First-principles data

laitakarite (Bi4Se3) [R-3m, No. 166], +1% biaxial strain in the (10-10) plane; r²SCAN+D3(BJ); strain energy: 1.069 meV per atom; ⟨σ∥⟩ (tension positive): 0.527 GPa
zircon-type scandium vanadate [I41/amd, No. 141], -1.2% uniaxial strain along [001]; PET-MAD-S 1.6 (machine-learned potential); strain energy: 1.461 meV per atom; σ (uniaxial, tension positive): -3.267 GPa
C4H5BrClN3 [P-1, No. 2], +3% biaxial strain in the (001) plane; rVV10; strain energy: 1.606 meV per atom; ⟨σ∥⟩ (tension positive): 0.623 GPa
Ga8Se5S3 [P3m1], +1% biaxial strain in the (0001) plane; PBEsol+D3(BJ); strain energy: 1.541 meV per atom; ⟨σ∥⟩ (tension positive): 1.231 GPa
In3GaAl3P7 [R3m, No. 160], +2% biaxial strain in the (0001) plane; GFN1-xTB (tight binding); strain energy: 7.430 meV per atom; ⟨σ∥⟩ (tension positive): 2.482 GPa
AgCuHgSnTe4 [I-4, No. 82], -1.5% uniaxial strain along [100]; BEEF-vdW; strain energy: 0.572 meV per atom; σ (uniaxial, tension positive): -0.337 GPa
Sr4Li3AgTe4F4 [I-42m, No. 121], -3% uniaxial strain along [110], other dimensions held; GGA-PBEsol; strain energy: 5.731 meV per atom; σ (uniaxial, tension positive): -2.911 GPa
Cu2HgSiO4 [Pmn21, No. 31], -0.75% uniaxial strain along [010]; BEEF-vdW; strain energy: 0.163 meV per atom; σ (uniaxial, tension positive): -0.394 GPa
Rb2SiH6 [Fm-3m, No. 225], -1% biaxial strain in the (111) plane; PET-OMAD-S (machine-learned potential); strain energy: 0.325 meV per atom; ⟨σ∥⟩ (tension positive): -0.368 GPa
BaSrNiSbO6 [F-43m, No. 216], -1% biaxial strain in the (001) plane; PET-MAD-S 1.6 (machine-learned potential); strain energy: 1.720 meV per atom; ⟨σ∥⟩ (tension positive): -2.197 GPa
Na5H4F [R-3m], -0.5% biaxial strain in the (0001) plane; PET-MAD-S 1.6 (machine-learned potential); strain energy: 0.129 meV per atom; ⟨σ∥⟩ (tension positive): -0.316 GPa
AlBiS [Cmc21], -1% biaxial strain in the (001) plane; r²SCAN (remark: doubtful); strain energy: 1.526 meV per atom